Task: estimate the harmonic transition-state theory on rev-vdW-DF2 result for CCHC(O)CCHC* dissociation into CCHC(C)O* and CHC* on Mo(110) (remark: this method missed its lab check on barriers).
Answer: log₁₀ of the forward rate constant kf (s⁻¹) at 200 °C 6.7, log₁₀ of the forward rate constant kf (s⁻¹) at 300 °C 7.8, log₁₀ of the forward rate constant kf (s⁻¹) at 400 °C 8.6 and common logarithm of the rate constant of the back reaction in s⁻¹ per site, at 300 °C and unit coverages 2.4

Task: estimate the harmonic transition-state theory on optB88-vdW//rev-vdW-DF2 result for *CH₂ + *O → *CH + *OH on Ir(111) (remark: the same calculation in rev-vdW-DF2 missed its lab check on barriers).
Answer: log10 of the forward rate constant in site⁻¹ s⁻¹ at 200 °C and unit coverages 0.2, log10 of the forward rate constant in site⁻¹ s⁻¹ at 300 °C and unit coverages 2.5, log10 of the forward rate constant in site⁻¹ s⁻¹ at 400 °C and unit coverages 4.1 and common logarithm of the rate constant of the back reaction in s⁻¹ per site, at 300 °C and unit coverages -1.1

Q: What does harmonic transition-state theory on rev-vdW-DF2 give for the elementary step Al(C₂H₅)₂Cl* → Al(C₂H₅)₂* + Cl* at the Al/Co-terminated (110) surface of CoAl (remark: this method missed its lab check on barriers)?
A: The log₁₀ of the forward rate constant kf (s⁻¹) at 200 °C is 12.4, the log₁₀ of the forward rate constant kf (s⁻¹) at 300 °C is 12.5, the log₁₀ of the forward rate constant kf (s⁻¹) at 400 °C is 12.5, the common logarithm of the rate constant of the back reaction in s⁻¹ per site, at 300 °C and unit coverages is 10.3 and the log10 of the fraction of gas-phase collisions with the surface that lead to reaction at 300 °C is 0.0.

Task: estimate the harmonic transition-state theory on r²SCAN+rVV10//rev-vdW-DF2 result for the TiSi₂(131) surface step CH₄(ad) → CH₃(ad) + H(ad) (Strukturbericht C54, Si/Ti-terminated, cell edges a < b < c) (remark: the same calculation in rev-vdW-DF2 missed its lab check on barriers).
Answer: log₁₀ of the forward rate constant kf (s⁻¹) at 200 °C 3.2, log₁₀ of the forward rate constant kf (s⁻¹) at 300 °C 4.8, log₁₀ of the forward rate constant kf (s⁻¹) at 400 °C 5.9, common logarithm of the rate constant of the back reaction in s⁻¹ per site, at 300 °C and unit coverages 8.3 and log10 of the fraction of gas-phase collisions with the surface that lead to reaction at 300 °C -5.2

Task: estimate the harmonic transition-state theory on rev-vdW-DF2 result for splitting of adsorbed cyclo[CH(SiCl)CHCHCHCH] into adsorbed Cp and adsorbed SiCl on the Si-terminated (111) facet of NiSi₂ (remark: this method missed its lab check on barriers).
Answer: log₁₀ of the forward rate constant kf (s⁻¹) at 200 °C 6.8, log₁₀ of the forward rate constant kf (s⁻¹) at 300 °C 8.1, log₁₀ of the forward rate constant kf (s⁻¹) at 400 °C 9.1 and common logarithm of the rate constant of the back reaction in s⁻¹ per site, at 300 °C and unit coverages 8.9

Q: What does harmonic transition-state theory on r²SCAN+rVV10//rev-vdW-DF2 give for the reaction MoOBr2* → MoBr2* + O* on Si-terminated tetragonal MoSi2(112) (remark: the same calculation in rev-vdW-DF2 missed its lab check on barriers)?
A: The log₁₀ of the forward rate constant kf (s⁻¹) at 200 °C is 9.0, the log₁₀ of the forward rate constant kf (s⁻¹) at 300 °C is 9.7, the log₁₀ of the forward rate constant kf (s⁻¹) at 400 °C is 10.1 and the common logarithm of the rate constant of the back reaction in s⁻¹ per site, at 300 °C and unit coverages is 4.4.

Q: What does harmonic transition-state theory on RPBE//rev-vdW-DF2 give for the reaction CH2CHC(O)CHCHCHC* + O* → CH2CHC(O)CHCCHC* + OH* on Rh(111)?
A: The log10 of the forward rate constant in site⁻¹ s⁻¹ at 200 °C and unit coverages is -2.4, the log10 of the forward rate constant in site⁻¹ s⁻¹ at 300 °C and unit coverages is 0.4, the log10 of the forward rate constant in site⁻¹ s⁻¹ at 400 °C and unit coverages is 2.3 and the common logarithm of the rate constant of the back reaction in s⁻¹ per site, at 300 °C and unit coverages is 3.2.

Q: What does harmonic transition-state theory on r²SCAN+rVV10//rev-vdW-DF2 give for the reaction Ru(C2H5)Cp(CO)2* + O* → Ru(CH3CH)Cp(CO)2* + OH* on Ru(0001) precovered with 5.0 O per nm² (lateral cell area: 1.59 nm²) (remark: the same calculation in rev-vdW-DF2 missed its lab check on clean surfaces' barriers; may be too fast, as any rise to the separated fragments isn't counted)?
A: The log10 of the forward rate constant in site⁻¹ s⁻¹ at 200 °C and unit coverages is 2.1, the log10 of the forward rate constant in site⁻¹ s⁻¹ at 300 °C and unit coverages is 3.9 and the log10 of the forward rate constant in site⁻¹ s⁻¹ at 400 °C and unit coverages is 5.3.

Q: What does harmonic transition-state theory on RPBE//rev-vdW-DF2 give for dissociation of adsorbed Si₂H₆ into 2 adsorbed SiH₃ on the Si-terminated CoSi₂(111) surface (remark: an adsorbed state has a lower form, perhaps behind a barrier; the reactant is unbound in this method, so this means little)?
A: The log₁₀ of the forward rate constant kf (s⁻¹) at 200 °C is 1.2, the log₁₀ of the forward rate constant kf (s⁻¹) at 300 °C is 2.9 and the log₁₀ of the forward rate constant kf (s⁻¹) at 400 °C is 4.2.

Task: estimate the harmonic transition-state theory on optB88-vdW//rev-vdW-DF2 result for the reaction Ti(N(CH3)2)2(CH3)Cl* → Ti(N(CH3)2)2Cl* + CH3* on Al-terminated γ-TiAl(110) (remark: the same calculation in rev-vdW-DF2 missed its lab check on barriers).
Answer: log₁₀ of the forward rate constant kf (s⁻¹) at 200 °C 7.9, log₁₀ of the forward rate constant kf (s⁻¹) at 300 °C 8.9, log₁₀ of the forward rate constant kf (s⁻¹) at 400 °C 9.6 and common logarithm of the rate constant of the back reaction in s⁻¹ per site, at 300 °C and unit coverages 5.5

Q: What does harmonic transition-state theory on RPBE//rev-vdW-DF2 give for Rh(CH₂CHCH₂)₂* dissociation to Rh(CH₂CHCH₂)(CH₂CHCH)* + H* on Si-terminated RhSi(011), a MnP-type structure indexed with b < a < c?
A: The log₁₀ of the forward rate constant kf (s⁻¹) at 200 °C is 4.6, the log₁₀ of the forward rate constant kf (s⁻¹) at 300 °C is 6.1, the log₁₀ of the forward rate constant kf (s⁻¹) at 400 °C is 7.1 and the common logarithm of the rate constant of the back reaction in s⁻¹ per site, at 300 °C and unit coverages is 5.4.

Q: What does harmonic transition-state theory on rev-vdW-DF2 give for splitting of chemisorbed AlBrI₂ into adsorbed AlBrI and an iodine adatom on Al-terminated Al₃Ti(110) (remark: this method missed its lab check on barriers)?
A: The log₁₀ of the forward rate constant kf (s⁻¹) at 200 °C is 12.1, the log₁₀ of the forward rate constant kf (s⁻¹) at 300 °C is 12.2, the log₁₀ of the forward rate constant kf (s⁻¹) at 400 °C is 12.2, the common logarithm of the rate constant of the back reaction in s⁻¹ per site, at 300 °C and unit coverages is 11.9 and the log10 of the fraction of gas-phase collisions with the surface that lead to reaction at 300 °C is 0.0.

Q: What does harmonic transition-state theory on RPBE//rev-vdW-DF2 give for Ta(NH₂)F₄* decomposition to TaF₄* and NH₂* over the N-terminated (101̄1) facet of epsilon-TaN (remark: an earlier saddle may be higher)?
A: The log₁₀ of the forward rate constant kf (s⁻¹) at 200 °C is 6.1, the log₁₀ of the forward rate constant kf (s⁻¹) at 300 °C is 7.4, the log₁₀ of the forward rate constant kf (s⁻¹) at 400 °C is 8.4 and the common logarithm of the rate constant of the back reaction in s⁻¹ per site, at 300 °C and unit coverages is 2.5.

Q: What does harmonic transition-state theory on RPBE//rev-vdW-DF2 give for the surface step RhCl(PF₃)₂* + AlCl₂* → Rh(PF₃)₂* + AlCl₃* on the Al/Rh-terminated (110) face of RhAl (remark: a lower minimum lies just before the saddle)?
A: The log10 of the forward rate constant in site⁻¹ s⁻¹ at 200 °C and unit coverages is 11.4, the log10 of the forward rate constant in site⁻¹ s⁻¹ at 300 °C and unit coverages is 11.5 and the log10 of the forward rate constant in site⁻¹ s⁻¹ at 400 °C and unit coverages is 11.6.

Task: estimate the harmonic transition-state theory on optB88-vdW//rev-vdW-DF2 result for the reaction Al(CH3)3Cl* + Cu* → Al(CH3)2Cl* + Cu(CH3)* on Cu(111) (remark: the same calculation in rev-vdW-DF2 missed its lab check on barriers; the saddle is only one stage's, and another may be higher; DFT didn't follow the whole path).
Answer: log10 of the forward rate constant in site⁻¹ s⁻¹ at 200 °C and unit coverages 11.8, log10 of the forward rate constant in site⁻¹ s⁻¹ at 300 °C and unit coverages 11.9 and log10 of the forward rate constant in site⁻¹ s⁻¹ at 400 °C and unit coverages 11.9

Task: estimate the harmonic transition-state theory on rev-vdW-DF2 result for the reaction Al(CH3CH(CH2)CH3)2(Cp)* → Al(CH3CH(CH2)CH3)(Cp)* + CH3CH(CH2)CH3* on Al-terminated RuAl(100) (remark: this method missed its lab check on barriers).
Answer: log₁₀ of the forward rate constant kf (s⁻¹) at 200 °C 5.0, log₁₀ of the forward rate constant kf (s⁻¹) at 300 °C 6.4, log₁₀ of the forward rate constant kf (s⁻¹) at 400 °C 7.3, common logarithm of the rate constant of the back reaction in s⁻¹ per site, at 300 °C and unit coverages 5.4 and log10 of the fraction of gas-phase collisions with the surface that lead to reaction at 300 °C 0.0

Task: estimate the harmonic transition-state theory on RPBE//rev-vdW-DF2 result for acac(ads) + CH₃CH₂OH(ads) → Hacac(ads) + CH₃CH₂O(ads) on Co(0001) (Hacac: acetylacetone (enol), acac: acetylacetonate).
Answer: log10 of the forward rate constant in site⁻¹ s⁻¹ at 200 °C and unit coverages 7.8, log10 of the forward rate constant in site⁻¹ s⁻¹ at 300 °C and unit coverages 8.5, log10 of the forward rate constant in site⁻¹ s⁻¹ at 400 °C and unit coverages 9.0 and common logarithm of the rate constant of the back reaction in s⁻¹ per site, at 300 °C and unit coverages 9.5

Task: estimate the harmonic transition-state theory on RPBE//rev-vdW-DF2 result for the reaction WH2(Cp)* → WH(Cp)* + H* on W(110).
Answer: log₁₀ of the forward rate constant kf (s⁻¹) at 200 °C 10.4, log₁₀ of the forward rate constant kf (s⁻¹) at 300 °C 10.8, log₁₀ of the forward rate constant kf (s⁻¹) at 400 °C 11.1 and common logarithm of the rate constant of the back reaction in s⁻¹ per site, at 300 °C and unit coverages 10.0

Q: What does harmonic transition-state theory on r²SCAN+rVV10//rev-vdW-DF2 give for the reaction SiH3CH3* → SiH2CH3* + H* on Ni/Si-terminated NiSi(111) (remark: the same calculation in rev-vdW-DF2 missed its lab check on barriers)?
A: The log₁₀ of the forward rate constant kf (s⁻¹) at 200 °C is 10.5, the log₁₀ of the forward rate constant kf (s⁻¹) at 300 °C is 10.7, the log₁₀ of the forward rate constant kf (s⁻¹) at 400 °C is 10.9, the common logarithm of the rate constant of the back reaction in s⁻¹ per site, at 300 °C and unit coverages is -0.3 and the log10 of the fraction of gas-phase collisions with the surface that lead to reaction at 300 °C is -0.7.

Q: What does harmonic transition-state theory on RPBE//rev-vdW-DF2 give for the dissociation of adsorbed C2 into 2 C adatoms on Si-terminated Mo₃Si(110)?
A: The log₁₀ of the forward rate constant kf (s⁻¹) at 200 °C is -4.1, the log₁₀ of the forward rate constant kf (s⁻¹) at 300 °C is -1.1, the log₁₀ of the forward rate constant kf (s⁻¹) at 400 °C is 1.0 and the common logarithm of the rate constant of the back reaction in s⁻¹ per site, at 300 °C and unit coverages is 10.5.

Task: estimate the harmonic transition-state theory on RPBE//rev-vdW-DF2 result for the surface reaction Hf(NH)Cl₄* + H* ⟶ Hf(NH)Cl₃* + HCl* on the Hf/N-terminated HfN(100) slab (remark: the program warned about an electronic state; only an estimate, as no saddle converged; a reactant or product has no intact minimum).
Answer: log10 of the forward rate constant in site⁻¹ s⁻¹ at 200 °C and unit coverages -15.7, log10 of the forward rate constant in site⁻¹ s⁻¹ at 300 °C and unit coverages -10.5 and log10 of the forward rate constant in site⁻¹ s⁻¹ at 400 °C and unit coverages -7.0

Task: estimate the harmonic transition-state theory on optB88-vdW//rev-vdW-DF2 result for the elementary step TiBr₂* → TiBr* + Br* at the N/Ti-terminated (100) surface of TiN (remark: the same calculation in rev-vdW-DF2 missed its lab check on barriers).
Answer: log₁₀ of the forward rate constant kf (s⁻¹) at 200 °C -2.2, log₁₀ of the forward rate constant kf (s⁻¹) at 300 °C 0.5, log₁₀ of the forward rate constant kf (s⁻¹) at 400 °C 2.3 and common logarithm of the rate constant of the back reaction in s⁻¹ per site, at 300 °C and unit coverages 11.4

Task: estimate the harmonic transition-state theory on rev-vdW-DF2 result for the reaction SiF2N(CH3)2* → SiFN(CH3)2* + F* on Si-terminated TaSi2(10-12) (remark: this method missed its lab check on barriers).
Answer: log₁₀ of the forward rate constant kf (s⁻¹) at 200 °C 1.1, log₁₀ of the forward rate constant kf (s⁻¹) at 300 °C 3.2, log₁₀ of the forward rate constant kf (s⁻¹) at 400 °C 4.6 and common logarithm of the rate constant of the back reaction in s⁻¹ per site, at 300 °C and unit coverages 7.8

Task: estimate the harmonic transition-state theory on optB88-vdW//rev-vdW-DF2 result for the elementary step SiF₃I* → SiF₃* + I* at the Co/Si-terminated (100) surface of CoSi (remark: the same calculation in rev-vdW-DF2 missed its lab check on barriers).
Answer: log₁₀ of the forward rate constant kf (s⁻¹) at 200 °C 10.1, log₁₀ of the forward rate constant kf (s⁻¹) at 300 °C 10.5, log₁₀ of the forward rate constant kf (s⁻¹) at 400 °C 10.8, common logarithm of the rate constant of the back reaction in s⁻¹ per site, at 300 °C and unit coverages -1.1 and log10 of the fraction of gas-phase collisions with the surface that lead to reaction at 300 °C -0.1